Within ωB97X-D3(BJ), gaseous Hf(OH)4 is found to have a molecular dipole moment of 0.11 D. Within ωB97X-D3(BJ), gaseous Pt(CH3)(cod)(OH) (cod: 1,5-cyclooctadiene) is found to have a molecular dipole moment of 3.96 D. Within ωB97X-D3(BJ), gaseous Rh(C2H4)2(acac)(NH2)2 (acac: acetylacetonate) is found to have a molecular dipole moment of 3.14 D. gaseous Al(dmap)(CH3)2 (dmap: 1-dimethylamino-2-propoxide) was studied in ωB97X-D3(BJ), where its molecular dipole moment equals 5.09 D. Within rev-vdW-DF2, gaseous Ti2(C8H14NO2)2(OiPr)6 (C8H14NO2 has SMILES COCCN=C(C)C=C(C)[O-]) (from the crystal with space group P-1, 1 formula unit per primitive cell, hypothetical packing copied from the Zr analogue) is found to have a molecular dipole moment of 0.49 D, a lowest harmonic wavenumber of 13 cm⁻¹, a d_avg(Ti–O) of 1.963 Å, a d_avg(Ti–N) of 2.269 Å and a mean bridged titanium–titanium distance of 3.330 Å. Within ωB97X-D3(BJ), gaseous Nb(NH2)4Cl is found to have a molecular dipole moment of 4.61 D. Within ωB97X-D3(BJ), gaseous RhH(CH3O)(acac)(cod) (acac: acetylacetonate, cod: 1,5-cyclooctadiene) (remark: a species has a lower, rearranged form) is found to have a molecular dipole moment of 4.06 D. Within ωB97X-D3(BJ), gaseous RhH2Cl is found to have a molecular dipole moment of 3.88 D.